At the DD-RSH-CAM level, a gadolinium-on-germanium substitution in quartz-type GeO₂ (remark: the host's gap may be too wide; this method missed its lab check; 4f levels left out) shows a trap level E_t − E_v (+2/0) of 3.50 eV, a trap depth E_c − E_t (+2/0) of 4.87 eV, an acceptor ionization energy (0/-1) of 3.76 eV and a trap depth E_c − E_t (0/-1) of 4.62 eV. At the DD-RSH-CAM level, a barium-on-hafnium substitution in ordered Hf₀.₅Zr₀.₅O₂ (Cmmm) (remark: the carriers may be the host's own; a charge may not be stable) shows a trap level E_t − E_v (+2/+1) of 1.34 eV and a trap depth E_c − E_t (+2/+1) of 5.18 eV.